Simulation summary

weberite-type La₃NbO₇ (Pnma)
functional: evGW0@r²SCAN
calculated direct band gap: 5.093 eV

PtCoNiSi₆ (Imm2)
functional: DFT-PBEsol
V/N: 13.7 Å^3/atom